DFT results

Compound; Space group; Case; Method; Result
yttrium scandium indium nitride (Y₂ScInN₄); No. 119; (100) surface plane, d_slab = 4.8 Å; GGA-PBE; "average nearest-neighbor distance ⟨d_NN⟩ 2.235 Å; distance between the top and bottom atomic planes of the slab 2.787 Å; shortest interatomic distance 2.101 Å"
nickel subsulfide; No. 155; (0001) surface plane, d_slab = 9.5 Å; r2SCAN meta-GGA; vacuum work function 5.35 eV
Cd₅S₃Se₂; No. 8; -; GGA-PBE; volume per atom 27.4 Å3/atom
HfZrS₂Se₂; No. 156; As substitutional on S (next to 3 Hf), biaxial ε_∥ = +1% on (0001), doping level 1/8; PBE+D3(BJ); "unit-cell parameter a 3.709 Å; c-axis lattice parameter 11.67 Å; average distance from the dopant site to its 3 nearest neighbors 2.658 Å; relative change in volume per atom -0.697 %"